First-principles data

otherwise H-covered Si(110), reaction SiH3CH3(g) → SiH3* + CH3* (dissociative adsorption) at two top atoms that face each other across a trough (bare Si and bare Si), 1.25 nm² cell by HSE06-D3(BJ)//r2SCAN+rVV10 (remark: r2SCAN+rVV10 missed its lab check on barriers) => activation barrier (from the adsorbed state) 0.55 eV, transition-state energy (relative to the separated reactants) 0.20 eV, reverse barrier 2.59 eV, overall barrier (largest rise from any state to a later one) 0.55 eV
m-WO3(001) (clean), reaction HfCl4 → HfCl3* + Cl* (dissociative adsorption), 1.08 nm² supercell by r2SCAN+rVV10 (remark: this method missed its lab check on barriers; the saddle may be that of another motion) => activation barrier (from the adsorbed state) 0.48 eV, transition-state energy (relative to the separated reactants) -1.08 eV, reverse barrier 0.15 eV, overall barrier (largest rise from any state to a later one) 0.48 eV
β-Si3N4(0001) functionalized with 6.0 NH2 and 6.0 NH per square nanometer, reaction N-H* + GeF4 → N-GeF3* + HF (first ligand exchange), cell area 1.50 nm² by HSE06-D3(BJ)//r2SCAN+rVV10 with a ωB97M-V cluster correction (remark: r2SCAN+rVV10 missed its lab check on barriers) => activation barrier (from the adsorbed state) 1.05 eV, transition-state energy (relative to the separated reactants) -0.38 eV, reverse barrier (from the adsorbed products) 0.24 eV, overall barrier (largest rise from any state to a later one, desorption included) 1.05 eV
GaN(0001) with OH (θ = 0.75) and H2O (θ = 0.25) coadsorbed on separate surface Ga atoms, etch step *Ga + *OH + HCl(g) + H2O(g) → *Ga-Cl + H2O(g) + H2O(g) (HCl turning OH into H2O, with H2O as the proton's relay), 1.05 nm² supercell by HSE06-D3(BJ)//r2SCAN+rVV10 (remark: not checked against measurements; a barrierless path may exist; the polar slab has an unscreened field; the saddle may be that of another motion; the surface is metastable, as it has a lower form) => activation barrier (from an intermediate) 0.63 eV, transition-state energy (relative to the separated reactants) -0.98 eV, reverse barrier (from an intermediate) 0.60 eV
hydroxylated monoclinic HfO2(-111), with 2.3 terminal OH, 2.3 bridging OH and 2.3 H2O per nm², reaction O-H* + HfCl4 → O-HfCl3* + HCl (first ligand exchange), 1.31 nm² cell by HSE06-D3(BJ)//r2SCAN+rVV10 (remark: r2SCAN+rVV10 missed its lab check on barriers; a higher saddle may lie on the way; other bonds change too; the products lie above the transition state; the saddle covers only part of the step; the saddle may be that of another motion) => activation barrier (from the adsorbed state) 0.69 eV, transition-state energy (relative to the separated reactants) -2.31 eV
Si0.5Ge0.5(100) 2×1 with a single Cl bonded to each dimer atom, etch step (*Ge)SiCl3 + Cl(g) → *Ge• + SiCl4(g) (Cl• breaking the last Si-Ge back bond, from the Si side; once the site has reacted with 2 Cl2), at a site where one Si atom starts bonded to Cl at 2.07, Cl at 2.07, Cl at 2.09, Cl at 2.68, Ge at 2.55 Å, 1.22 nm² cell by r2SCAN+rVV10 (remark: this method missed its lab check on barriers; includes the strain of a crowded layer; one random arrangement of the alloy; semilocal DFT tends to lower or remove radicals' barriers) => activation barrier (from the adsorbed state) 0.39 eV
otherwise adsorbate-free Ge(001)-(2×1), reaction I* + H* → HI(g) (recombinative desorption) at the two atoms of one dimer (Ge-I and Sn-H), 2.56 nm² supercell by rev-vdW-DF2//r2SCAN+rVV10 (remark: r2SCAN+rVV10 missed its lab check on barriers) => activation barrier 1.15 eV, reverse barrier (from the adsorbed products) 0.04 eV, overall barrier (largest rise from any state to a later one, desorption included) 1.54 eV
glassy La2Si2O7, reaction La-O + H2 → La-H + H-O of one molecule with one La-O bond, for one 2.53 Å bond chosen as representative, with 8 O around the La under attack and 4 La around the leaving O, at 93°, 103° and 111° to the bond by r2SCAN on r2SCAN+rVV10 geometries (remark: barely checked against measurements; a learned potential made the glass; other bonds change too; probably about 0.2 eV too low, to judge by coupled cluster on molecules; the search is unsure in glasses with a metal) => activation barrier (from the molecule's lowest state beside the bond) 1.58 eV
(0001) surface of fluorinated α-Al2O3, 10.2 F atoms/nm², ligand transfer F* + SiCl(CH3)3 → Cl* + SiF(CH3)3, which hands Cl to a top Al atom (originally bonded to 2 O and 2 F), 1.37 nm² supercell by ωB97M-V//r2SCAN+rVV10 (remark: r2SCAN+rVV10 missed its lab check on barriers; the starting site has a lower form) => activation barrier (from the adsorbed state) 0.47 eV, transition-state energy (relative to the separated reactants) -0.39 eV, reverse barrier (from the adsorbed products) 0.76 eV
α-cristobalite SiO2(101) surface with 4.9 single silanol groups/nm², reaction In-O-H* + InMe3 → In-O-InMe2* + CH4 (next cycle's ligand exchange; following O-H* + InMe3 → O-InMe2* + CH4 and then O-InMe2* + H2O → O-InMe(OH)* + CH4 and then O-InMe(OH)* + H2O → O-In(OH)2* + CH4; the grafted In is bonded to one O and one OH of the surface), cell area 1.63 nm² by HSE06-D3(BJ)//r2SCAN+rVV10 (remark: r2SCAN+rVV10 missed its lab check on barriers; the reference surface relaxed to a lower form; the starting fragment isn't quite the equation's) => activation barrier (from the adsorbed state) 0.80 eV, transition-state energy (relative to the separated reactants) -0.07 eV, overall barrier (largest rise from any state to a later one, desorption included) 0.80 eV
amorphous ZrO2, reaction Zr-O + HBr → Zr-Br + H-O of one molecule with one Zr-O bond, at the bond with the lowest transition state found by rev-vdW-DF2 on r2SCAN+rVV10 geometries (remark: barely checked against measurements; a learned potential made the glass; probably about 0.2 eV too low, to judge by coupled cluster on molecules; the search is unsure in glasses with a metal; the molecule may have easier ways to react) => activation barrier (from the molecule's lowest state beside the bond) 0.06 eV
clean aluminum (111) surface, reaction SiCl4 → SiCl3* + Cl* (dissociative adsorption), 1.10 nm² supercell by RPBE//r2SCAN+rVV10 (remark: r2SCAN+rVV10 missed its lab check on barriers) => activation barrier (from the adsorbed state) 1.06 eV, transition-state energy (relative to the separated reactants) 1.23 eV, reverse barrier 1.41 eV, overall barrier (largest rise from any state to a later one) 1.23 eV